DFT results

Q: What does r²SCAN ΔSCF on HSE06 geometries give for an O atom (bonded to 3 Al at 1.75 to 1.83 Å; 2.4 Å from the defect's centre; 1.3 Å into the amorphous Al2O3 from the interface at the N face (000-1) of Al0.25Ga0.75N) at an O vacancy (charge 0; 2.9 Å into the amorphous Al2O3 from the interface at the N face (000-1) of Al0.25Ga0.75N) in a stack of Al₂O₃ film on the Al₀.₂₅Ga₀.₇₅N(0001) substrate (remark: atoms' shifts narrowly missed their lab check; one small model of the interface; the glass has partly ordered)?
A: The ΔEB(O 1s) relative to the same atom in the defect-free system is -0.11 eV.

Task: estimate the harmonic transition-state theory on RPBE//rev-vdW-DF2 result for the reaction SiCl3CH3* → CH3* + SiCl3* on Cu(111) (remark: a lower path, on which other bonds change too, may exist; only an estimate, as no saddle converged; further bonds break past the saddle).
Answer: log10 of the reverse reaction rate per site in s⁻¹ at unit coverages and 300 °C 1.5 and base-10 logarithm of the reactive sticking coefficient at 300 °C -25.9

Task: estimate the rev-vdW-DF2 result for substitutional Br at a site 5.2 Å below the Mo(111) surface (remark: this method missed its lab check on pure metals).
Answer: E_sub (Br from HBr(g) − ½H₂(g), Mo to Mo(s)) 3.73 eV

Task: estimate the transition-state theory on rev-vdW-DF2//r²SCAN+rVV10 result for bis(cyclopentadienyl)ruthenium adsorbed on a full inhibitor layer of acetylacetone (enol) (bound by Hacac + NH2* → C5H7O2* + NH3; 3.4 per nm²) on a-Si₃N₄ with 4.3 NH₂/nm² and 4.3 NH/nm² (slab cell with a surface area of 1.16 nm²) (remark: not checked against measurements; one patch of a glass that a learned potential made; the slab has a lower form; with estimated vibrations).
Answer: Arrhenius desorption activation energy of the intact molecule at 250 °C 0.44 eV, log10 of the molecular desorption rate constant in s⁻¹ at 150 °C 11.1, log10 of the molecular desorption rate constant in s⁻¹ at 250 °C 12.1 and log10 of the molecular desorption rate constant in s⁻¹ at 350 °C 12.7

Q: What does ωB97M-V//ωB97X-D3(BJ) give for F atom elimination from WF₂Cl upon gas-phase electron capture to leave the WFCl⁻ anion (remark: not checked against measurements; a ground state's spin is unsure)?
A: The thermodynamic energy threshold E_thr at 0 K is 3.82 eV.

Task: estimate the harmonic transition-state theory on RPBE//rev-vdW-DF2 result for the elementary step *ZnF → *Zn + *F on Rh(111).
Answer: decadic logarithm of the forward rate coefficient in s⁻¹ at 200 °C 2.1, decadic logarithm of the forward rate coefficient in s⁻¹ at 300 °C 3.9, decadic logarithm of the forward rate coefficient in s⁻¹ at 400 °C 5.1 and log10 of the reverse reaction rate per site in s⁻¹ at unit coverages and 300 °C 12.6

Q: What does r²SCAN+rVV10 give for W5 cluster adsorbed on monolayer WS₂ (most stable cluster geometry obtained, surface reaction not included) (remark: this method missed its lab check; rests on an intact structure that is metastable against reacting with the surface)?
A: The Eb = [n E_adatom/slab − E_cluster/slab − (n − 1) E_slab]/n is 3.18 eV, the energy required to detach a single atom from the cluster onto the bare surface as an isolated adatom is 4.03 eV, the energy per atom relative to the bulk metal is 3.75 eV, the Eb/n relative to isolated gas-phase atoms (positive = bound) is 4.60 eV and the E_frag (3 + 2 atoms, fragments adsorbed) is 6.30 eV.

Task: estimate the LAK on r²SCAN geometries result for InP:Be (F-43m, [Be] = 1.2×10²¹ cm⁻³, 6.25% of the In sublattice) (ordered doping with neutral centers, lattice parameters constrained to undoped r2SCAN+rVV10 values, excluding spin-orbit coupling) (remark: the same calculation in HSE06 missed its lab check).
Answer: calculated Eg(doped) − Eg(undoped), taken between host-like band edges -0.005 eV

Q: What does r²SCAN+rVV10 give for AlMe3 adsorbed on α-cristobalite SiO2(101) with 2.4 OSiMe3 and 2.4 OH per nm² (undissociated, 0.61 molecules/nm²) (remark: distant slab atoms move, so it may depend on the cell's size; one of several forms of this termination)?
A: The energy cost of deforming the surface to its adsorbed geometry is 0.41 eV, the distortion energy of the adsorbate, E_dist,ads is 0.25 eV, the adsorbate-surface interaction energy E_int at the adsorbed geometry is -1.64 eV and the non-local van der Waals contribution to the adsorption energy is -0.53 eV.

Task: estimate the ωB97M-V without VV10//ωB97X-D3(BJ) result for gaseous InMe2Et (name: ethyldimethylindium) (remark: not checked against measurements).
Answer: rotationally averaged electronic polarisability in the static limit 13.4 Å3

Task: estimate the HSE06 on r²SCAN geometries result for an O atom (bonded to 2 In and 2 Zn; 3.74 Å from the defect) at an O vacancy holding two H (charge 0; as two H on metals; the missing O was bonded to 3 In and 1 Zn; nearest metals In at 2.1 Å, Zn at 2.3 Å, In at 2.5 Å, In at 2.6 Å and Zn at 3.4 Å) in a-In–Ga–Zn–O with cation ratio In:Ga:Zn = 1:1:2 (remark: such values missed their lab check; a learned potential made the glass; includes a lasting rearrangement of the glass).
Answer: oxygen-17 quadrupolar coupling C_Q -1.86 MHz

Task: estimate the BEEF-vdW on rescaled rev-vdW-DF2 geometries result for one arsenic atom incorporated on the nickel sublattice of NiSi at 0.5 Å below the Ni/Si-terminated (111) face (cell edges b₀ < a₀ < c₀, As sits off the site in the optimized structure) (remark: the same calculation in rev-vdW-DF2 missed its lab check on pure metals).
Answer: incorporation energy of As in place of Ni (As supplied by gaseous AsH₃ minus 3/2 H₂, removed atom added to the ferromagnetic Ni crystal) 0.02 eV

Q: What does HSE06 ΔSCF give for a Si atom (bonded to 4 O at 1.59 to 1.61 Å; 6.1 Å into the amorphous SiO2 from the interface) in a stack of atomistic model 2 of the all-amorphous HfO₂-on-SiO₂ stack (remark: atoms' shifts narrowly missed their lab check; one small model of the interface; the frozen core made Si's shifts 12% too large in test molecules)?
A: The Si 2p binding energy shift relative to the average inside the amorphous SiO₂ is -0.03 eV.

Task: estimate the harmonic transition-state theory on optB88-vdW//rev-vdW-DF2 result for RuCl₃* → RuCl₂* + Cl* on the Al-terminated RuAl(100) surface (remark: the same calculation in rev-vdW-DF2 missed its lab check on barriers).
Answer: log10 of the reverse reaction rate per site in s⁻¹ at unit coverages and 300 °C 6.7

Q: What does r²SCAN+rVV10 give for Ir_2 on NH-terminated TiN(111), NH filling every site of the next N layer (energetically preferred flat adsorption geometry) (remark: a lower flat form between the capping groups may have been missed; an idealized termination)?
A: The minimum intra-cluster Ir-Ir bond length is 2.21 Å, the d_min to surface H is 2.09 Å, the net Bader charge of the cluster is -0.41 e, the net spin magnetization of the cluster by Hirshfeld partitioning is 3.0 μB and the binding energy of the cluster to the surface, relative to the free cluster in the same frozen geometry (positive if bound) is 1.28 eV.

Task: estimate the r2SCAN meta-GGA result for H trapped at a vacancy of V in VC (space group Fm-3m) (H next to 5 V, host C displaced off the lattice sites) (remark: run without spin, though r2SCAN would give the crystal moments).
Answer: H Bader charge -0.58 e and Bader atomic volume of hydrogen 6.4 Å3

Task: estimate the HSE06 hybrid DFT result for a vacant Si site in O₄SiZr (space group I4₁/amd, No. 141) (charge -3, spin 1/2, about Cs symmetry, nucleus: O with 2 Zr at 2.06 to 2.15 Å and 1 O at 2.23 Å, with the most spin) (remark: this charge is never the stable one).
Answer: ¹⁷O A-tensor eigenvalue of smallest magnitude 65.4 MHz, ¹⁷O principal hyperfine coupling constant (middle by magnitude) 67.7 MHz, largest-magnitude principal value of the ¹⁷O hyperfine tensor -325 MHz and core spin-polarisation contribution to A_iso(¹⁷O) 112 MHz

Q: What does PBEsol on rescaled r²SCAN geometries give for a freestanding (101) thin film (t = 0.75 nm) of Al₂Cu (space group I4/mcm, No. 140) (12 atomic layers thick, terminated on each side by Al 0.34 Å above the next Cu plane before relaxation, ordered top-side H adsorption at 4.3×10¹⁴ atoms/cm², [11̄1̄] transport at 300 K) (remark: not checked against measurements)?
A: The conductance per unit width in the ballistic limit (Fermi energy shifted by -0.2 eV) is 5.03 G₀/nm, the conductance per unit width in the ballistic limit (Fermi energy shifted by -0.1 eV) is 4.77 G₀/nm, the conductance per unit width in the ballistic limit (Fermi energy shifted by +0.1 eV) is 4.94 G₀/nm and the conductance per unit width in the ballistic limit (Fermi energy shifted by +0.2 eV) is 4.51 G₀/nm.

Task: estimate the r²SCAN+rVV10//PBE0-D3(BJ) result for the gas-phase reaction RuOF2 → RuF2 + O (remark: not checked against measurements; a ground state's spin is unsure; spin-orbit coupling is treated only roughly).
Answer: molar reaction enthalpy at 298 K 446.8 kJ mol⁻¹

Q: What does r²SCAN with spin–orbit coupling + Boltzmann transport with a constant mean free path give for Heusler GaNbNi₂ (space group Fm3̄m, No. 225) (DFT-r2SCAN optimised crystal structure) (remark: the same calculation in r2SCAN missed its lab check; the lattice has imaginary phonons at 295 K in one or more functionals)?
A: The Hall carrier density at 295 K from the absolute value of the average Hall coefficient is 2.07 ×10²² cm⁻³ and the Hall mobility per nm of mean free path at 295 K is 2.40 cm² V⁻¹ s⁻¹.

Task: estimate the r2SCAN meta-GGA result for an O atom (bonded to 4 In; 2.59 Å from the defect) at interstitial H (charge -1; as H on metal; nearest metals In at 1.8 Å, In at 2.0 Å, In at 2.5 Å, In at 3.3 Å and In at 3.7 Å) in amorphous In2O3 (remark: not checked against measurements; a learned potential made the glass; usually not the lowest form at this charge; without the cell's charged background, about 0.2 eV higher per unit of positive charge; with the core hole its sign may differ).
Answer: initial-state O 1s core-level shift (CLS) from the mean O binding energy in the defect-free film 0.46 eV and change in the atom's initial-state O 1s binding energy on introducing the defect -0.20 eV

Task: estimate the scalar-relativistic MP2 result for an isolated Cu⁰–Cd⁰ atom pair (most stable electronic state found, E = 0 for the dissociated atoms) (remark: not checked against measurements).
Answer: interatomic potential at 2.4 Å -0.436 eV

Task: estimate the r²SCAN ΔSCF result for Rh at an interstitial site in m-HfO₂ (charge +3, atom: O with 1 Rh at 2.02 Å and 3 Hf at 2.13 to 2.22 Å, 2.0 Å from the defect) (remark: such values missed their lab check).
Answer: O 1s BE shift referenced to the same crystallographic site in the pristine host 1.38 eV, O 1s binding energy minus its site-averaged value in the defect-free lattice 1.14 eV, O 1s initial-state CLS vs. the equivalent site in defect-free bulk 1.64 eV and final-state relaxation contribution to the O 1s BE shift from the perfect-lattice value at the same site -0.26 eV

Q: What does rev-vdW-DF2//PBE0-D3(BJ) give for the gas-phase reaction Al(N(CH3)2)F2 → Al(N(CH3)2)F + F (remark: not checked against measurements)?
A: The molar reaction enthalpy at 298 K is 655.0 kJ mol⁻¹.